Simulation summary

formula; space group; theory; near-Fermi-level density of states (DOS, window half-width ≈ 0.2 eV) [states/eV per atom]; average Fermi velocity [10⁵ m/s]
CsCl-type RuAl; -; WC; 0.787; 5.624
Cu; Fm-3m; r2SCAN; 0.282; 11.54